Computed values

Compound & Space group & Functional & Remark & Result \\
\hline
SrMg3Ge2 & C2/m & r2SCAN meta-GGA & - & average volume per atom 23 Å³ per atom \\
C9H15N5O3 & P-1 & r2SCAN+rVV10 & - & hydrostatic pressure coefficient of the energy gap -27.9 meV/GPa; calculated ∂Eg/∂(ln V) 0.45 eV; calculated rate of change of the minimum vertical gap with the natural logarithm of volume 0.47 eV; K 16.3 GPa \\
Hf4Co3Cu & Pmm2 & r2SCAN meta-GGA & - & formation enthalpy -0.3 eV/atom \\
C11H15ClN4O2 & P-1 & r2SCAN+rVV10 & - & 2p orbital population per C atom (occupied states) 2.8; C 2p-band center vs. VBM (occupied states) -4.79 eV; 1s orbital population per H atom (occupied states) 0.7; H 1s-band center vs. VBM (occupied states) -4.68 eV; 2p orbital population per O atom (occupied states) 4.4; O 2p-band center vs. VBM (occupied states) -3.44 eV \\
MgV2O2(PO4)2 & P1 & r2SCAN+U & - & single-crystal elastic constant C11 205 GPa; single-crystal elastic constant C12 67.7 GPa; single-crystal elastic constant C13 67.5 GPa; single-crystal elastic constant C22 197 GPa; single-crystal elastic constant C23 67.2 GPa; single-crystal elastic constant C33 183 GPa \\
Sr2Ni3PtSb4 & P-4m2 & r2SCAN meta-GGA & - & unscreened free-carrier plasma energy ħω_p 4.04 eV; minimum unscreened ħω_p over polarizations 2.91 eV; lowest volume plasmon energy Ep 14.16 eV; plasmonic FOM (−Re ε/Im ε) at 633 nm 0.28; solar absorptance of an opaque sample 44 %; luminous transmittance of a 10 nm thick film 44 % \\
SrAuIn6 & P4/mmm & r2SCAN meta-GGA & - & small-sphere absorption in water over the 400–700 nm range 11 μm²/μm³; small-sphere absorption in water over the 700–1350 nm range 4.3 μm²/μm³ \\
Bi3Sb2Te2 & C2/m & r2SCAN+rVV10 & metallic, and in good metals electrons carry most of the heat & B/G ratio 3.05; longitudinal sound velocity 2.70 km/s; shear sound velocity 1.29 km/s; mean sound velocity vm 1.45 km/s; Debye characteristic temperature 132 K; minimum lattice thermal conductivity κ_min 0.28 W/(m·K) \\
AcAu3Sc4O12 & Im-3 & r2SCAN meta-GGA & - & 5d orbital population per Au atom (occupied states) 8.8; Au 5d-band center vs. VBM (occupied states) -3.46 eV; 3d orbital population per Sc atom (occupied states) 1.1; Sc 3d-band center vs. VBM (occupied states) -2.87 eV; 6d orbital population per Ac atom (occupied states) 1.1; Ac 6d-band center vs. VBM (occupied states) -2.82 eV \\
Zr5Ru4Al & P4/mmm & r2SCAN meta-GGA & - & average interband contribution to Im(ε) in the 800–2500 nm range 48 \\
CaHfIr2Al & I-4m2 & r2SCAN meta-GGA & - & 5d orbital population per Hf atom (occupied states) 3.0; occupied Hf 5d band centre relative to EF -2.86 eV; 5d orbital population per Ir atom (occupied states) 8.2; occupied Ir 5d band centre relative to EF -2.92 eV; 3p orbital population per Al atom (occupied states) 2.2; occupied Al 3p band centre relative to EF -3.46 eV \\
AgAlMo2O8 & C2/c & r2SCAN meta-GGA & - & formation enthalpy -2.1 eV/atom \\
CsBiCrCl6 & C2 & r2SCAN+U+rVV10 & - & on-site magnetic moment m_Cr 3.45 μB \\
PdPt5Ga2 & Pbam & r2SCAN meta-GGA & - & electronic DOS at the Fermi energy 0.79 per eV per atom \\
YPtZn3 & P21/m & r2SCAN meta-GGA & - & electronic DOS at the Fermi energy 0.38 per eV per atom \\
Y2Cu3ZnGe4 & P-4m2 & r2SCAN meta-GGA & - & average net Bader charge per Y atom 1.73 e; average net Bader charge per Cu atom -0.34 e; average net Bader charge per Zn atom 0.13 e; average net Bader charge per Ge atom -0.64 e \\
TiNb2Se4S2 & R3m & HSE06 hybrid DFT & - & calculated band gap Eg 0.0 eV \\
FeSnF6 & C2/m & r2SCAN+U & - & distance to the convex hull 14 meV/atom; D_calc 3.82 g/cc; formation energy E_f calculated with spin–orbit coupling (SOC) -2.658 eV/atom \\
LiCeF4 & I41/a & r2SCAN+U & - & energy separation between the spin-up and spin-down valence band maxima 4.56 eV; absolute difference between majority- and minority-spin CBM energies 0.87 eV \\
Mn2Al3 & I4/mmm & r2SCAN meta-GGA & - & small-sphere absorption in water over the 400–700 nm range 13 μm²/μm³; small-sphere absorption in water over the 700–1350 nm range 4.0 μm²/μm³ \\
SrCr2F6 & C2/m & r2SCAN+U & - & distance to the convex hull 71 meV/atom; D_calc 3.67 g/cc \\
CaFePoO6 & P-31c & r2SCAN+U & - & electric field gradient (EFG) Vzz at calcium nuclei -2.02 ×10²¹ V/m²; (Vxx − Vyy)/Vzz at the Ca site 0.38; absolute value of the nuclear quadrupole coupling constant of calcium 1.99 MHz; highest-frequency Ca NQR line 0.421 MHz; electric field gradient (EFG) Vzz at iron nuclei -0.92 ×10²¹ V/m²; (Vxx − Vyy)/Vzz at the Fe site 0.76 \\
SrMg2CuAu4 & R-3m & r2SCAN meta-GGA & - & single-crystal elastic constant C11 110 GPa; single-crystal elastic constant C12 58.5 GPa; single-crystal elastic constant C13 52.3 GPa; single-crystal elastic constant C33 78.6 GPa; single-crystal elastic constant C44 21.8 GPa; single-crystal elastic constant C14 -14.3 GPa \\
Ag4BiF7 & C2/m & r2SCAN+rVV10 & - & ΔE(VB1–VB2) 0.00 eV \\
BaSr2In6 & P6/mmm & r2SCAN meta-GGA & - & ε′(633 nm) -5.4; imaginary dielectric function ε2(633 nm) 14 \\
Gd3CoAlS7 & P6_3 & r2SCAN meta-GGA & - & electron effective mass in the ab plane 27 m₀; me* along c 4.0 m₀ \\
Ag15Nb2V3S20 & P-42m & r2SCAN+rVV10 & - & electron effective mass in the ab plane 4.4 m₀ \\
CsDy2CuS4 & Cmcm & r2SCAN shifted to the HSE06 gap & 4f levels left out & calculated energy difference ΔE (absorption onset minus band gap) 1.37 eV; absorption threshold for vertical transitions at α = 10 μm⁻¹ 3.58 eV; α_dir(589 nm) 0.35 per μm; limiting efficiency of a 0.5-micrometre-thick solar cell based on the direct absorption spectrum 9.9 % \\
YPdCu & C2/m & r2SCAN meta-GGA & - & NN Cu–Cu separation 2.42 angstrom; NN Pd–Cu separation 2.52 angstrom; NN Y–Cu separation 2.97 angstrom \\
Zr2TaCu6 & P6/mmm & r2SCAN meta-GGA & - & average volume per atom 14 Å³ per atom \\
C5H4AgF3N2O3S & C2/c & r2SCAN+rVV10 & - & formation enthalpy -0.6 eV/atom \\
NaPTeO5 & P-1 & r2SCAN meta-GGA & - & ΔE(VB1–VB2) 0.23 eV \\